Calculated properties

formula & symmetry & system & functional & remark & surface formation energy [J/m^2] \\
\hline
Ta$_5$W$_3$(110) & P4/mmm, No. 123 & 4.6 Å film & optB88-vdW & doubtful: it includes the strain energy of another functional's geometry & 2.99 \\